Computed values

In₂Cr₂C in P6₃/mmc, #194 was studied in r2SCAN meta-GGA, where its magnetization M equals 0.5 μB/atom.